| crystal | space group | system | functional | result | experiment |
|---|---|---|---|---|---|
| Y$_{3}$Co$_{8}$Sn$_{4}$ | P6$_{3}$mc | - | DFT-PBE | lattice constant a 8.909 Å; c lattice constant 7.443 Å | - |
| ferrite (iron) | - | biaxially strained by +2% in the (001) plane | DFT-PBE | average DOS within approximately ±0.2 eV of the Fermi level 1.003 states/eV per atom; Fermi velocity averaged over the Fermi surface 3.681 10⁵ m/s; spin polarization ratio near the Fermi energy 35.51 %; maximum local spin moment 2.323 μB; strain energy E$_{s}$ 7.462 meV per atom; average in-plane stress (σ$_{xx}$ + σ$_{yy}$)/2 (tensile > 0) 4.813 GPa | unstrained Fe (bcc, Im-3m): ordered moment = 2.22 μB (for Fe, polarised neutron diffraction) |
| PtPF | P3m1 | at 2 GPa | GW (G0W0@PBE) | theoretical minimum direct band gap 2.037 eV | - |
| RbBiTe$_{2}$ | P6$_{3}$/mmc | - | DFT-PBEsol | G$_{VRH}$ 14.60 GPa; VRH-averaged elastic modulus E 37.16 GPa; elastic constant C$_{11}$ 44.54 GPa; elastic constant C$_{12}$ 18.60 GPa; elastic constant C$_{13}$ 18.46 GPa | - |
| FeNiTi$_{2}$O$_{6}$ | R3 | - | DFT (r2SCAN) | maximum local spin moment 3.680 μB | - |
| Mg$_{3}$Zn$_{5}$O$_{8}$ | Pm | - | MACE-MPA-0+D3(BJ) (machine-learned potential) | volume per atom 12.0 Å^3/atom | - |
| GeSi$_{7}$ | R3 | biaxially strained by -0.5% in the (0001) plane | rev-vdW-DF2 | theoretical band gap 0.00 eV | - |
| BaSeS | Cc | - | PBE+D3(BJ) | formation enthalpy -1.50 eV per atom | - |